Computed values

Formula	Symmetry	Case	Method	Remark	Result
trigonal HgO	P3221	palladium substituting for mercury (Pd_Hg), site fraction 1/12	r2SCAN+rVV10	-	lattice parameter a 3.564 Å; unit cell dimension c 8.659 Å; mean dopant-site bond length (CN = 2) 2.016 Å; ΔV/V (per-atom volumes) -1.982 %
Ti3SiGe2	P63/mmc	-	DFT-HSE06	-	density of states within about 0.4 eV of the Fermi energy 0.245 states/eV per atom
monoclinic WTiO4	P21	(001) facet, slab thickness = 5.1 Å	DFT-r2SCAN	-	IP 6.32 eV
two-layer pseudowollastonite (CaSiO3)	C2/c	lutetium substituting for calcium (Lu_Ca) (site 2 of 2), site fraction 1/6	SevenNet-0+D3(BJ) (machine-learned potential)	-	ΔE_sub -0.11 eV
orthorhombic Cu2GeTe3	Imm2	cadmium substituting for copper (Cd_Cu), with 10% cadmium	r2SCAN+D3(BJ)-ATM+SOC	-	density of states within about 0.4 eV of the Fermi energy 0.197 states/eV per atom
tetragonal HfZr4TiSi4	P4/m	neutral vacancy on the zirconium sublattice (V_Zr), 30-atom simulation cell, with respect to the elemental phases	DFT-PBEsol	-	E_f 4.33 eV
tetragonal ScMnAsO	P4/nmm	neutral vacancy on the oxygen sublattice (V_O), 32-atom simulation cell, with respect to the elemental phases	DFT-r2SCAN	-	E_f 5.58 eV
HfZr2TiN4	P3m1	(11-20) surface, 7.7 Å film	rev-vdW-DF2	doubtful: it includes the strain energy of another functional's geometry	surface energy γ 2.80 J m⁻²
CaCu2Al2	I4/mmm	-	DFT-HSE06	doubtful	density of states within about 0.2 eV of the Fermi energy 0.366 states/eV per atom
tetragonal MnRh2Ga4	P4/mmm	neutral vacancy on the gallium sublattice (V_Ga), 28-atom simulation cell, with respect to the elemental phases	DFT-r2SCAN	-	E_f 1.57 eV
orthorhombic Hf2IrSi2	Immm	-	DFT-r2SCAN	-	enthalpy of formation -0.99 eV per atom
Ir6NiGa5	Immm	-	PET-OMat-S (machine-learned potential)	-	enthalpy of formation -0.32 eV per atom
hexagonal ZrCuAl	P-62m	(10-10) facet, slab thickness = 22.7 Å	BEEF-vdW	-	density of states within about 0.2 eV of the Fermi energy 0.649 states/eV per atom
cubic Fr2AgTlI6	Fm-3m	cadmium substituting for thallium (Cd_Tl), site fraction 1/4	DFT-PBEsol	doubtful	density of states within about 0.4 eV of the Fermi energy 0.492 states/eV per atom
rhombohedral SrSnS3	R-3	-	DFT-PBEsol	without LO-TO splitting	top zone-centre optical mode 321 cm-1
rhombohedral BaMgPdAl	R3m	(11-20) facet, slab thickness = 11.2 Å	DFT-r2SCAN	-	surface energy γ 0.74 J m⁻²